Computed values

Compound & Symmetry & Method & Result \\
\hline
RhPtIn & #62 & PBE & E$_{form}$ -0.3 eV atom⁻¹ \\
RbAuF4 & Pm-3m & r²SCAN & computed min. direct gap 3.21 eV \\
Li$_{3}$Au$_{2}$As$_{2}$ & #166 & r²SCAN & magnetic moment 0.0 μ_B/atom \\
Rb$_{2}$In$_{3}$ & #139 & HSE06 & computed E$_{gap}$ 0.5 eV \\